Compound & System & Theory & Remark & Stable charge state at the VBM of amorphous InGaZnO₄ [e] & Most stable charge state when EF lies at the CBM of a-InGaZnO₄ [e] \\
\hline
V_O with added H near the a-SiO₂/a-InGaZnO₄ interface (model 2) & 0.5 Å into the amorphous InGaZnO4 from interface 2 & HSE06 & one site in one model; shallow levels aren't counted; the passivant doesn't stay bonded at the defect; includes a wider rearrangement of the stack & 3 & 1 \\